With PET-OMat-S (machine-learned potential), we obtain for monoclinic Bi6Sn3CeLa2 in C2/m a shear sound speed (polycrystalline) of 1.394 km/s and a Debye temperature ΘD from the average sound velocity of 150.2 K.
With PET-OMat-S (machine-learned potential), we obtain for monoclinic Fe2YLaCSi2 in Cm a shear sound speed (polycrystalline) of 3.227 km/s and a Debye temperature ΘD from the average sound velocity of 419.2 K.
Calculations on monoclinic ordered LiBa0.5Sr0.25Ca0.25Bi in C2/m with r2SCAN yield a shear sound speed (polycrystalline) of 2.031 km/s and a Debye temperature ΘD from the average sound velocity of 213.7 K.
With PET-OMat-S (machine-learned potential), we obtain for monoclinic ordered PbSnSe0.5TeS0.5 in Pm a shear sound speed (polycrystalline) of 1.407 km/s and a Debye temperature ΘD from the average sound velocity of 148.1 K.